Computed values

Crystal  System  Theory  Remark  Result
clean Ru(10-10)  reaction Hf(NMe2)4 → Hf(NMe2)3* + NMe2* (Hf(NMe2)4 = tetrakis(dimethylamido)hafnium) at a full inhibitor layer of (dimethylamino)trimethylsilane (bound by SiMe3(NMe2) → SiC5H14N* + ½ H2; 2.2 per nm²), 0.92 nm² cell  optB88-vdW//r2SCAN+rVV10  not checked against measurements; an unconfirmed saddle; its electronic state is in doubt; r2SCAN+rVV10's magnetism here may be an artefact; the inhibitors move aside, over an unknown barrier  E_TS − E(separated reactants) 1.03 eV; ΔE_TS, inhibited minus uninhibited surface, each at its best site 4.53 eV
a-SiO2 (4.1 OH/nm²)  reaction O-[C3H9Si]* + Ru(EtCp)(NC4H4) → O-Ru(NC4H4)* + [C3H9Si]EtCp (Ru(EtCp)(NC4H4) = (ethylcyclopentadienyl)(pyrrolyl)ruthenium) at a full inhibitor layer of (dimethylamino)trimethylsilane (bound by SiMe3(NMe2) + H* → SiC3H9* + C2H7N; 2.8 per nm²), less one molecule per cell,, 1.45 nm² cell  ωB97M-V//r2SCAN+rVV10  not checked against measurements; a higher saddle may lie on the way; from a constrained structure, not a true saddle; one patch of a glass that a learned potential made; the slab has a lower form  E_TS − E(separated reactants) 3.09 eV; activation barrier from the adsorbed state 3.93 eV
a-HfO2 (6.7 OH/nm²)  reaction [C8H17S]* + Hf(NMe2)4 → NMe2* + [C8H17S]Hf(NMe2)3 (Hf(NMe2)4 = tetrakis(dimethylamido)hafnium) at a full inhibitor layer of 1-octanethiol (bound by OctSH + OH* → C8H17S* + H2O; 4.2 per nm²), 1.19 nm² cell  ωB97M-V//r2SCAN+rVV10  not checked against measurements; a higher saddle may lie on the way; from a constrained structure, not a true saddle; one patch of a glass that a learned potential made  E_TS − E(separated reactants) 1.59 eV; activation barrier from the adsorbed state 2.35 eV
clean TiN(100)  reaction [C5H7O2]* + Mo(CO)6 → [C5H7O2]Mo(CO)5* + CO at a full inhibitor layer of acetylacetone (enol) (bound by Hacac → C5H7O2* + ½ H2; 3.4 per nm²), less one molecule per cell,, 1.78 nm² cell  optB88-vdW//r2SCAN+rVV10  not checked against measurements; from a constrained structure, not a true saddle  E_TS − E(separated reactants) 1.82 eV; activation barrier from the adsorbed state 2.35 eV
bare W(110)  reaction MoF6 → MoF5* + F* at a full inhibitor layer of butanal (bound by butanal → C4H7O* + ½ H2; 4.0 per nm²), 1.48 nm² cell  r2SCAN+rVV10  not checked against measurements; from a constrained structure, not a true saddle; the top may be a constrained point on the way into the layer  E_TS − E(separated reactants) -0.95 eV; ΔE_TS, inhibited minus uninhibited surface, each at its best site 2.29 eV
clean Mo(110)  reaction [C8H17S]* + MoO2Cl2 → Cl* + [C8H17S]MoO2Cl at a full inhibitor layer of 1-octanethiol (bound by OctSH → C8H17S* + ½ H2; 5.9 per nm²), less one molecule per cell,, 1.54 nm² cell  rev-vdW-DF2//r2SCAN+rVV10  not checked against measurements; the reference layer relaxed to a lower form; the top may be a constrained point on the way into the layer  E_TS − E(separated reactants) 0.12 eV
bare Cu(111)  reaction Hf(NMe2)4 → Hf(NMe2)3* + NMe2* (Hf(NMe2)4 = tetrakis(dimethylamido)hafnium) at a full inhibitor layer of 1,3-diisopropylimidazol-2-ylidene (bound by IiPr → IiPr*; 1.3 per nm²), 1.48 nm² cell  rev-vdW-DF2//r2SCAN+rVV10  not checked against measurements; an unconfirmed saddle; the inhibitors move aside, over an unknown barrier  E_TS − E(separated reactants) 2.08 eV; activation barrier from the adsorbed state 2.81 eV